Calculated properties

Crystal	Symmetry	Case	Theory	Remark	Average lattice thermal conductivity at room temperature (r2SCAN) [W m⁻¹ K⁻¹]	Minimum over directions of the lattice thermal conductivity κl at room temperature from r2SCAN Boltzmann transport [W m⁻¹ K⁻¹]	Ratio of largest to smallest principal lattice thermal conductivity at room temperature from the phonon Boltzmann equation at the r²SCAN level
MoN2Ti	P6_3/mmc	temperature: 300	Boltzmann equation in r2SCAN	without scattering by electrons; metallic, and in good metals electrons carry most of the heat; the lattice part leaves out scattering by electrons, so may be too high	6.98	5.56	1.38